Simulation summary

P4 Si2 Ta1 (R3m, no. 160)
functional: r2SCAN+D4
E_exfol: 17.8 meV/Å²